At the RPBE ΔSCF on r²SCAN+rVV10 geometries level, a Ti atom (in C6H18N3Ti; bonded to 3 N, and to 3 N of the surface) of the adsorbed product of the step N-Ti(NEtMe)3* + NH3 → N-Ti(NH2)(NEtMe)2* + HNEtMe (earlier: Ti(NEtMe)4 binds at N-H and loses NEtMe as HNEtMe) on NH-terminated TiN(111) (1 ML of NH on the sites of the next N layer) (at a coverage of 1.08/nm²) (remark: its lab check passed, but had no case like this; an idealized termination; its calibration, in a metal, may not carry over; the product may have lower forms; less sure for a transition metal in a compound) shows a core-level Ti 2p3/2 binding energy (from the Fermi level, calibrated to one measured line) of 455.67 eV.